Q: What does r²SCAN+rVV10 give for V4Nb2MoWS16 [Amm2]?
A: The formation energy is -1.1 eV atom⁻¹.

Task: estimate the PBEsol result for CdMg3Zn4Se8 [P3m1].
Answer: formation energy -0.8 eV atom⁻¹

Task: estimate the r²SCAN+D3(BJ) result for rhombohedral ScAsO₃ [R3m].
Answer: formation energy -2.6 eV atom⁻¹

Q: What does HSE06 give for trigonal intermetallic Fr₃RbK₂Bi₂ [P3m1] (remark: doubtful: it includes the strain energy of another functional's geometry)?
A: The formation energy is -0.4 eV atom⁻¹.

Q: What does HSE06 give for orthorhombic intermetallic La₂AuCu [Pmc2₁]?
A: The formation energy is -0.5 eV atom⁻¹.

Q: What does MS-B86bl give for tetragonal Au₃Ba₂Se₂Te₂ [I4/mmm] (remark: doubtful: it includes the strain energy of another functional's geometry)?
A: The formation energy is -0.7 eV atom⁻¹.

Task: estimate the r2SCAN result for monoclinic Pb₂SiGe₂ [Cm].
Answer: formation energy 0.2 eV atom⁻¹

Q: What does PBEsol give for cubic intermetallic SrIn₃ [Pm-3m]?
A: The formation energy is -0.3 eV atom⁻¹.

Q: What does rev-vdW-DF2 give for Ti2VS2Se4 [P3m1]?
A: The formation energy is -1.0 eV atom⁻¹.

Q: What does r2SCAN give for rhombohedral intermetallic SrAg₃ [R-3m]?
A: The formation energy is -0.2 eV atom⁻¹.

Q: What does HSE06 give for Pb2MgSnTe4 [R3m] (remark: doubtful: it includes the strain energy of another functional's geometry)?
A: The formation energy is -0.5 eV atom⁻¹.

Task: estimate the PBEsol result for monoclinic Mg₂Sc₂MnS₆ (magnesium scandium manganese sulfide) [C2/m].
Answer: formation energy -1.5 eV atom⁻¹

Task: estimate the HSE06 result for tetragonal CaPt₂As (calcium platinum arsenide) [I-42d].
Answer: formation energy -0.7 eV atom⁻¹

Q: What does r2SCAN give for tetragonal La₂Ni₄AlSi₃ (lanthanum nickel aluminum silicide) [P-4m2]?
A: The formation energy is -0.8 eV atom⁻¹.

Task: estimate the r2SCAN result for pyrite-type MgSe₂ (remark: doubtful: it includes the strain energy of another functional's geometry).
Answer: formation energy -1.0 eV atom⁻¹

Task: estimate the LDA result for rhombohedral TiFeO₃ (titanium iron oxide) [R-3c] (remark: not the ground state; doubtful: it includes the strain energy of another functional's geometry).
Answer: formation energy -2.2 eV atom⁻¹
As measured, TiFeO3 (ilmenite, R-3) has a formation enthalpy of -1236.6 kJ/mol (298.15 K).